Simulation summary

MACE-MPA-0 (machine-learned potential) run on GaAlNSb (Pmm2) (remark: doubtful: it relaxed to a cell whose proportions differ from the given one's by over 8%) finished: E_form = -0.28 eV atom⁻¹
PBEsol run on silver indium telluride AgIn5Te8 (C2), at 1 GPa finished: lattice parameter a = 8.683 angstrom, length of lattice vector b = 12.24 angstrom, lattice parameter c = 8.702 angstrom, ρ = 6.113 g/cm³, nearest-neighbor distance averaged over all atoms = 2.765 angstrom, minimum distance from In to its nearest neighbors = 2.755 angstrom
r²SCAN run on platinum cobalt nickel boride PtCo2NiB4 (Pm), on the lattice of FeCo2NiB4 finished: mean density of states in a window of roughly ±0.2 eV centred on E_F = 0.436 states/eV per atom
HSE06@PBE run on Y2GeSiO7 (Cm), +1.5% uniaxial strain along [001] finished: theoretical bandgap = 6.17 eV